Simulation summary

Task: estimate the B3LYP-D4/C-PCM with no outer waters result for aqueous [Ga(OH)4]⁻ (tetrahedral, singlet).
Answer: r(Ga-OH) 1.868 Å